DFT results

Formula & System & Functional & Remark & Quadrupole coupling C_Q of ¹⁷O [MHz] \\
\hline
InGaZnO$_{4}$ quenched into the amorphous state at 3 K ps⁻¹ & O atom (bonded to 1 In, 1 Ga and 1 Zn at 1.88 to 2.11 Å), quenched sample no. 5, free of defects & LAK on r²SCAN geometries & such values missed their lab check; a learned potential made the glass & 3.28 \\